Simulation summary

An O atom (neighbours Ga at 1.91 Å (which has 5 O), Ga at 2.13 Å (5 O), Ga at 2.23 Å (5 O), In at 2.25 Å (5 O)) in In-Ga-Zn oxide (amorphous, 4:2:3 metal atomic ratio) (defect-free quenched configuration #6) was studied in r2SCAN ΔSCF (remark: not checked against measurements; a learned potential made the glass), where its O 1s core-level binding energy shift relative to the O average in the defect-free film equals 0.22 eV.

solid W(C11H14)(CO)3 (C11H14 has SMILES CC1Cc2ccccc2C1C) (molecular crystal, space group P212121, 4 formula units per primitive cell, hypothetical packing copied from the Cr analogue) was studied in rev-vdW-DF2, where its dens. equals 2.079 g/cm^3, its lattice constant along the shortest cell axis equals 7.422 Å, its intermediate lattice parameter equals 9.882 Å and its longest lattice parameter equals 18.038 Å.

Within DD-PBE0 on HSE06 geometries, As_C in cubic diamond (C) (charge 0, spin 1/2, about C3v symmetry, nucleus: As with 4 C at 1.77 to 1.79 Å, part of the defect and with the most spin) (remark: the cell is far too small for this state) is found to have a ⁷⁵As nuclear quadrupole coupling constant of -24.6 MHz and a spin density integrated over the atom's Voronoi cell of 0.077 electrons.

The reaction N(g) → N(surface) on initially bare Cu(111), after adsorbing 18.2 N per nm² (0.66 nm² cell) was studied in r2SCAN+rVV10 (remark: this method missed its lab check; a rebuilt layer, which a real surface needn't reach), where its integral reaction energy at this coverage, averaged from zero coverage equals -3.73 eV.